The initial uptake of tricarbonyl(2,3-dimethylbutadiene)ruthenium with no inhibitor on Co(0001) (bare) versus SiOCH, represented by methylated amorphous SiO₂ with 2.8 Si–CH₃ and 1.4 OH per nm² (P_prec = 10 Pa) was studied in transition-state theory on rev-vdW-DF2//r2SCAN+rVV10 (no better than guessing on published processes) (remark: this method missed its lab check on sticking probabilities; first steps on ideal surfaces, not a film's selectivity; one patch of a glass that a learned potential made; the limits are for a further step that takes 1 s or no time; the slab may have a lower form; this approach missed its lab check on selectivity; uptake on Co(0001) may be too high; uptake on SiOCH may be too low), where its log10 uptake-rate ratio, Co(0001) over SiOCH, at 250 °C (lower bound) equals 12.6, its log10 uptake-rate ratio, Co(0001) over SiOCH, at 350 °C (lower bound) equals 11.6, its upper limit of log10 of the uptake rate on Co(0001) over that on SiOCH at 250 °C equals 15.0 and its upper limit of log10 of the uptake rate on Co(0001) over that on SiOCH at 350 °C equals 14.0.